r2SCAN gives a Si dangling bond (backed by one Ge, one O and one Si) with added O near the interface of HfO2/SiO2 on Si0.75Ge0.25(001) strained to Si (0.6 Å into the Si0.75Ge0.25 from interface 1, the upper (001) face of Si0.75Ge0.25 against SiO2) (remark: one site in one model; one charge is only metastable; a lower structure may be missing; the passivant also bonds to other atoms; the same calculation in HSE06 missed its lab check) a (0/-1) charge transition level above the VBM of Si₀.₇₅Ge₀.₂₅ of -0.37 eV.
HSE06 gives an O vacancy with added F near the interface of SiO2 on Si0.75Ge0.25(001) strained to Si (1.8 Å into the amorphous SiO2 from interface 1) (remark: one site in one model; this method missed its lab check) a (0/-1) charge transition level above the VBM of Si₀.₇₅Ge₀.₂₅ of 0.76 eV.
HISS predicts that interstitial hydrogen near the interface of a pseudomorphic Si₀.₇₅Ge₀.₂₅ layer on Si(001) (4.1 Å into the Si from interface 1, bonded to 2 Si at charge +1, bonded to 1 Si at charge -1) (remark: one site in one model; its depth differs with its charge; the same calculation in HSE06 missed its lab check) has a (+1/-1) charge transition level above the VBM of Si₀.₇₅Ge₀.₂₅ of 0.77 eV.